Computed values

| crystal | space group | theory | remark | density of states within about 0.4 eV of the Fermi level [states/eV per atom] |
|---|---|---|---|---|
| HfTaO4 | P21/c | LDA | doubtful | 0.448 |